DFT results

Calculations on a Cl atom (bonded to Si; one of 2 alike) of intact adsorbed Si(nPr)Cl3 on Ru(0001), with a quarter layer of O in hcp hollows (2×2) (coverage 0.99 per nm²) with RPBE ΔSCF on r2SCAN+rVV10 geometries (remark: its lab check passed, but had no case like this; at best metastable, as a reacted form is lower; the hole is probably overscreened in this small cell; a charge-transfer final state, so the main line may lie higher) yield a core-level Cl 2p3/2 binding energy (from the Fermi level, calibrated to one measured line) of 200.35 eV.
With HSE06 ΔSCF on r2SCAN+rVV10 geometries, we obtain for a Cl atom (bonded to Ge; accepting 2 H bonds from O; one of 2 alike) of intact adsorbed GeCl2 on hydroxylated (0001) surface of α-Al2O3 with a bridging OH density of 15.3 nm⁻² (0.73 nm⁻² coverage) (remark: its lab check passed, but had no case like this) a core-level Cl 2p3/2 binding energy (from the vacuum level of the adsorbate-free surface, calibrated to one measured line) of 202.72 eV.
Calculations on a Cl atom (bonded to Al, and to Ir of the surface) of intact adsorbed AlMe2Cl on clean (111) surface of iridium (0.98 nm⁻² coverage) with r2SCAN ΔSCF on r2SCAN+rVV10 geometries (remark: its lab check passed, but had no case like this; partly dissociated, with a bond stretched by over 18%) yield a core-level Cl 2p3/2 binding energy (from the Fermi level, calibrated to one measured line) of 198.47 eV.
Calculations on a Cl atom (bonded to Ti of the surface) of reacted SiHCl3 (split into Cl2HSi (on Ti) and Cl (on Ti)) on pristine TiN(100) (0.86 nm⁻² coverage) with RPBE ΔSCF on r2SCAN+rVV10 geometries (remark: its lab check passed, but had no case like this; other products may be lower) yield a core-level Cl 2p3/2 binding energy (from the Fermi level, calibrated to one measured line) of 198.00 eV.
With r2SCAN ΔSCF on r2SCAN+rVV10 geometries, we obtain for a Cl atom (in Cl5Si2; bonded to Si; one of 3 alike) of the adsorbed product of the step O-H* + Si2Cl6 → O-Si(SiCl3)Cl2* + HCl (SiCl3 = trichlorosilyl) on hydroxylated monoclinic HfO2(-111), with 2.3 terminal OH and 2.3 bridging OH per nm² (coverage 0.76 per nm²) (remark: its lab check passed, but had no case like this; the product may have lower forms) a core-level Cl 2p3/2 binding energy (from the vacuum level of the adsorbate-free surface, calibrated to one measured line) of 204.33 eV.
Calculations on a Cl atom (bonded to Al and 2 Ru of the surface) of reacted SiCl2 (split into ClSi (on Al and Ru) and Cl (on Al and Ru)) on bare RuAl(110) (coverage 1.00 per nm²) with r2SCAN ΔSCF on r2SCAN+rVV10 geometries (remark: its lab check passed, but had no case like this; other products may be lower) yield a core-level Cl 2p3/2 binding energy (from the Fermi level, calibrated to one measured line) of 198.82 eV.
Calculations on a Cl atom (in BCl2; bonded to B; one of 2 alike) of the adsorbed product of the step Si-H* + BCl3 → Si-BCl2* + HCl on hydrogen-passivated Si(100)-2×1 surface with a single H on every dimer atom (0.85 nm⁻² coverage) with r2SCAN ΔSCF on r2SCAN+rVV10 geometries (remark: its lab check passed, but had no case like this; the product may have lower forms) yield a core-level Cl 2p3/2 binding energy (from the vacuum level of the adsorbate-free surface, calibrated to one measured line) of 204.71 eV.
With r2SCAN ΔSCF on r2SCAN+rVV10 geometries, we obtain for a Cl atom (bonded to Al; accepting 2 H bonds from O) of intact adsorbed AlMe2Cl on α-cristobalite SiO2(101) with 4.9 single silanols per nm² (coverage 0.61 per nm²) (remark: its lab check passed, but had no case like this) a core-level Cl 2p3/2 binding energy (from the vacuum level of the adsorbate-free surface, calibrated to one measured line) of 204.63 eV.
With r2SCAN ΔSCF on r2SCAN+rVV10 geometries, we obtain for a surface Cl atom (bonded to Si; level with the surface's top heavy atom; one of 9 alike) of β-Si3N4(0001) with 6.0 Cl and 6.0 NH per nm² (remark: its lab check passed, but had no case like this) a core-level Cl 2p3/2 binding energy (from the vacuum level, calibrated to one measured line) of 205.13 eV.
With HSE06 ΔSCF on r2SCAN+rVV10 geometries, we obtain for a Cl atom (bonded to Ga of the surface) of the adsorbed product of the step HfCl4 → HfCl3* + Cl* on pristine GaN(10-10) (1.01 nm⁻² coverage) (remark: its lab check passed, but had no case like this; the product may have lower forms) a core-level Cl 2p3/2 binding energy (from the vacuum level of the adsorbate-free surface, calibrated to one measured line) of 203.00 eV.
With RPBE ΔSCF on r2SCAN+rVV10 geometries, we obtain for a Cl atom (bonded to Al and 2 Ni of the surface) of reacted GeCl4 (split into Cl3Ge (on Al and Ni) and Cl (on Al and Ni)) on bare NiAl(110) (coverage 1.08 per nm²) (remark: its lab check passed, but had no case like this; other products may be lower) a core-level Cl 2p3/2 binding energy (from the Fermi level, calibrated to one measured line) of 198.90 eV.
Calculations on a Cl atom (bonded to Ta) of intact adsorbed TaCl5 on clean C54 TiSi2(001) surface (0.64 nm⁻² coverage) with RPBE ΔSCF on r2SCAN+rVV10 geometries (remark: its lab check passed, but had no case like this; the thin slab distorts; the surface is metastable, as it has a lower form; at best metastable, as a reacted form is lower; a charge-transfer final state, so the main line may lie higher) yield a core-level Cl 2p3/2 binding energy (from the Fermi level, calibrated to one measured line) of 197.47 eV.
With HSE06 ΔSCF on r2SCAN+rVV10 geometries, we obtain for a Cl atom (in Cl3Hf; bonded to Hf; accepting an H bond from O; one of 3 alike) of the adsorbed product of the step O-H* + HfCl4 → O-HfCl3* + HCl on Si0.5Ge0.5(100) with every Si–Ge dimer saturated by OH (on Si) and H (on Ge), adjacent dimers in a row oppositely oriented (0.82 nm⁻² coverage) (remark: its lab check passed, but had no case like this; one random arrangement of the alloy; the product may have lower forms) a core-level Cl 2p3/2 binding energy (from the vacuum level of the adsorbate-free surface, calibrated to one measured line) of 204.50 eV.
With r2SCAN ΔSCF on r2SCAN+rVV10 geometries, we obtain for a Cl atom (in Cl3Hf; bonded to Hf; one of 2 alike) of the adsorbed product of the step O-H* + HfCl4 → O-HfCl3* + HCl on amorphous InGaZnO4 with 6.9 OH groups/nm² (0.86 nm⁻² coverage) (remark: its lab check passed, but had no case like this; one small patch, and a learned potential made the glass; the surface is metastable, as it has a lower form; the product may have lower forms) a core-level Cl 2p3/2 binding energy (from the vacuum level of the adsorbate-free surface, calibrated to one measured line) of 203.99 eV.
Calculations on a Cl atom (bonded to Zr, and to Cu of the surface; one of 4 alike) of intact adsorbed ZrCl4 on clean (111) surface of copper (1.14 nm⁻² coverage) with r2SCAN ΔSCF on r2SCAN+rVV10 geometries (remark: its lab check passed, but had no case like this) yield a core-level Cl 2p3/2 binding energy (from the Fermi level, calibrated to one measured line) of 198.44 eV.
Calculations on an added Cl atom (bonded to 3 Ti at 2.43 to 2.56 Å and 3 Zr at 2.52 to 3.10 Å; 1.6 Å into the orthorhombic Hf0.5Zr0.5O2 from the electrode's outer plane that the polarization points away from) at Cl on O's site (1.6 Å into the orthorhombic Hf0.5Zr0.5O2 from the electrode's outer plane that the polarization points away from) in a stack of orthorhombic Hf0.5Zr0.5O2 thin film between (111)-oriented TiN electrodes, with 5.6 additional oxygen atoms per square nanometer with LAK ΔSCF on r2SCAN geometries (remark: atoms' shifts narrowly missed their lab check; one small model of the interface; the oxide has a head-to-head domain wall; the oxide's binding energies are probably too high) yield a core-level Cl 2p3/2 binding energy (from the Fermi level, calibrated to one measured line) of 201.42 eV.
With r2SCAN ΔSCF on r2SCAN+rVV10 geometries, we obtain for a Cl atom (bonded to 3 W of the surface) of adsorbed atomic Cl on bare W(110) (coverage 0.88 per nm²) (remark: its lab check passed, but had no case like this) a core-level Cl 2p3/2 binding energy (from the Fermi level, calibrated to one measured line) of 199.58 eV.
With r2SCAN ΔSCF on r2SCAN+rVV10 geometries, we obtain for a Cl atom (bonded to 3 Mo of the surface; one of 2 alike) of the adsorbed product of the step MoCl4* → MoCl3* + Cl* (earlier: MoCl5 dissociates at its bond to Cl) on clean (110) surface of molybdenum (0.89 nm⁻² coverage) (remark: its lab check passed, but had no case like this; the product may have lower forms) a core-level Cl 2p3/2 binding energy (from the Fermi level, calibrated to one measured line) of 199.30 eV.
With HSE06 ΔSCF on r2SCAN+rVV10 geometries, we obtain for a Cl atom (bonded to Ga of the surface) of reacted SiH2Cl2 (split into ClH2Si (on As) and Cl (on Ga)) on pristine GaAs(110) (0.74 nm⁻² coverage) (remark: its lab check passed, but had no case like this; other products may be lower) a core-level Cl 2p3/2 binding energy (from the vacuum level of the adsorbate-free surface, calibrated to one measured line) of 202.84 eV.
Calculations on a Cl atom (bonded to Si, and to Rh of the surface) of intact adsorbed SiCl2 on clean (111) surface of rhodium (1.01 nm⁻² coverage) with r2SCAN ΔSCF on r2SCAN+rVV10 geometries (remark: its lab check passed, but had no case like this; at best metastable, as a reacted form is lower) yield a core-level Cl 2p3/2 binding energy (from the Fermi level, calibrated to one measured line) of 198.75 eV.
With PBEsol ΔSCF on r2SCAN+rVV10 geometries, we obtain for a Cl atom (in Cl3Hf; bonded to Hf; Cl-Hf 2.28 Å) of the adsorbed product of the step HfCl4 → HfCl3* + Cl* on pristine InP(110) (0.68 nm⁻² coverage) (remark: its lab check passed, but had no case like this; the product may have lower forms) a core-level Cl 2p3/2 binding energy (from the vacuum level of the adsorbate-free surface, calibrated to one measured line) of 204.65 eV.
Calculations on a Cl atom (bonded to Hf; one of 4 alike) of intact adsorbed HfCl4 on AlN(10-10), with one F on each top Al and one H on each top N (coverage 1.08 per nm²) with HSE06 ΔSCF on r2SCAN+rVV10 geometries (remark: its lab check passed, but had no case like this) yield a core-level Cl 2p3/2 binding energy (from the vacuum level of the adsorbate-free surface, calibrated to one measured line) of 204.44 eV.
With RPBE ΔSCF on r2SCAN+rVV10 geometries, we obtain for a Cl atom (bonded to Ta, and to Si of the surface; one of 2 alike) of intact adsorbed TaCl5 on clean CoSi2(111) surface with Si–Co–Si trilayer termination (0.91 nm⁻² coverage) (remark: its lab check passed, but had no case like this; at best metastable, as a reacted form is lower) a core-level Cl 2p3/2 binding energy (from the Fermi level, calibrated to one measured line) of 198.95 eV.
Calculations on a Cl atom (bonded to B, and to Mg of the surface; one of 3 alike) of intact adsorbed BCl3 on pristine MgO(100) (0.71 nm⁻² coverage) with r2SCAN ΔSCF on r2SCAN+rVV10 geometries (remark: its lab check passed, but had no case like this; a bond of the surface opens) yield a core-level Cl 2p3/2 binding energy (from the vacuum level of the adsorbate-free surface, calibrated to one measured line) of 203.78 eV.